First-principles data

| Compound | Functional | Distance to the nearest N atom (at the easiest hop's saddle) [Å] | Height above the clean surface's outermost atom (at the easiest hop's saddle) [Å] | Bader charge (at the easiest hop's saddle) [e] | Magnitude of its Hirshfeld spin moment (at the easiest hop's saddle) [μB] |
|---|---|---|---|---|---|
| a single Bi adatom on bare β-Mo2N(001) | rev-vdW-DF2 | 2.66 | 2.11 | -0.07 | 0.00 |